La5B4N9 in Pbcm was studied in r²SCAN shifted to the HSE06 gap, where its long-wavelength refractive index equals 2.50, its ion-clamped dielectric constant equals 6.23, its refractive index at 589 nm equals 2.65, its birefringence in the long-wavelength limit equals 0.045, its Δn(589 nm) equals 0.082 and its threshold energy for direct absorption of 1 per micrometer equals 2.67 eV.

Within r²SCAN shifted to the HSE06 gap, monoclinic C3 N6 Sm2 in C2/m, #12 (remark: 4f levels left out) is found to have a threshold energy for direct absorption of 1 per micrometer of 3.72 eV, a calculated absorption threshold measured from the band-gap energy of 0.15 eV, a threshold energy for direct absorption of 10 per micrometer of 4.71 eV, a direct-transition absorption coefficient α(589 nm) of 0.00 per μm and a limiting efficiency of a 0.5-micrometre-thick solar cell based on the direct absorption spectrum of 0.5 %.

Within r2SCAN, Li4PtRuO6 in C2 is found to have an average Bader volume per Li atom of 2.9 Å3, an average Bader volume per Pt atom of 12.2 Å3, an average Bader volume per Ru atom of 10.5 Å3 and an average Bader volume per O atom of 12.5 Å3.

Within r2SCAN, Mn2GaCr3Se8 in R-3m is found to have a separation of the two highest valence bands in the VBM spin channel of 0.00 eV.

Within r2SCAN, triclinic Ac1 B2 Br1 O4 in P-1, #2 is found to have a calculated minimum direct energy gap of 5.28 eV and a calculated SOC-corrected band gap of 5.24 eV.

Within r2SCAN, ScMnPt2 in P4/mmm (remark: metallic, and in good metals electrons carry most of the heat) is found to have a K/G of 2.32, a longitudinal speed of sound of 4.50 km/s, a shear sound velocity of 2.35 km/s, a v_m of 2.63 km/s, a T_D of 311 K and a minimal lattice thermal conductivity (k_min) of 0.81 W/m-K.

Within r²SCAN shifted to the HSE06 gap, orthorhombic Ba1 K4 O9 Si3 in Ama2, #40 is found to have a refractive index n_a at 589 nm of 1.60, a refractive index n_b at 589 nm of 1.61 and a n (E ∥ c, λ = 589 nm) of 1.61.

Within r2SCAN, rhombohedral nickel iridium germanide NiIr2Ge3 in R-3c, #167 is found to have a reflectance (λ = 450 nm) of 47 %, a reflectance (λ = 550 nm) of 55 %, a reflectance (λ = 633 nm) of 59 % and a reflectance (λ = 650 nm) of 60 %.

Within r2SCAN, orthorhombic strontium calcium copper sulfide SrCaCuS3 in Cmcm, #63 is found to have a ρ_calc of 3.51 g/cm3.

tetragonal intermetallic PdPt2Cu9 in P4/mmm, #123 was studied in r2SCAN, where its ħω_p (intraband, unscreened) equals 6.61 eV, its Q_LSP (−ε′/ε″) at 633 nm equals 0.61, its solar absorptivity of the opaque material equals 32 %, its daylight transmission at 10 nm thickness equals 27 %, its hyperbolic bandwidth equals 0.00 eV and its mean imaginary dielectric constant ε₂ due to interband transitions at wavelengths of 800 to 2500 nm equals 21.

Within r2SCAN, tetragonal intermetallic Mn2Pt9Sn in P4/mmm, #123 is found to have a net magnetization of 0.79 μB/atom.

Within r2SCAN, orthorhombic scandium vanadium rhodium antimonide ScVRh2Sb2 in Pmn21, #31 is found to have a Sc 3d PDOS per atom integrated over occupied states of 1.9, a scandium 3d band centre (filled states only, valence band top at zero) of -2.06 eV, a V 3d PDOS per atom integrated over occupied states of 3.8, a vanadium 3d band centre (filled states only, valence band top at zero) of -1.84 eV, a Rh 4d PDOS per atom integrated over occupied states of 8.4 and a rhodium 4d band centre (filled states only, valence band top at zero) of -3.06 eV.

Within r2SCAN, tetragonal intermetallic ScMgPt2 in P4/mmm, #123 is found to have a principal EFG component V_zz at the Sc site of 1.63 ×10²¹ V/m², a η of the EFG at Sc of 0.00, a Sc quadrupolar coupling constant C_Q (absolute value) of 8.65 MHz, a highest zero-field quadrupole resonance frequency of the Sc nuclei of 1.85 MHz, a principal EFG component V_zz at the Mg site of 0.47 ×10²¹ V/m² and a η of the EFG at Mg of 0.00.

monoclinic strontium bismuth selenide Sr4Bi6Se13 in P21/m, #11 was studied in r²SCAN+rVV10, where its energy spacing of the two uppermost valence bands equals 0.08 eV.

triclinic manganese chromium titanium oxide Mn3Cr3Ti2O16 in P1, #1 was studied in r²SCAN+U, where its m_h* at 19° from [1−10] equals 3.6 m_e, its m_h* at 8° from [011] equals 10 m_e and its m_h* at 21° from [11−1] equals 16 m_e.

rhombohedral intermetallic CaNi6Al12 in R-3m, #166 was studied in r2SCAN, where its Ca 3d partial density of states at the Fermi level per eV per Ca atom equals 0.099, its Ni 3d partial density of states at the Fermi level per eV per Ni atom equals 0.13 and its Al 3p partial density of states at the Fermi level per eV per Al atom equals 0.11.